DFT results

We ran optB88-vdW on B4P2AsSb (R3m, rhombohedral) (at 12 GPa) and found that its calculated energy band gap is 0.24 eV. We ran DFT-r2SCAN on Mn4Rh4Bi3Sb (P-43m, cubic) and found that its net magnetic moment μ is 1.26 μ_B/atom. When GaAl2As3 (C2221, orthorhombic) is calculated with GFN1-xTB (tight binding), the lowest optical-branch frequency at the BZ center (negative for an imaginary mode) is 54.39 1/cm. We ran DFT-HSE06 on NbTiC2 (P4/mmm, tetragonal) and found that its density of states within about 0.2 eV of the Fermi energy is 0.248 states/eV per atom and its mean Fermi velocity ⟨vF⟩ is 8.037 10⁵ m/s.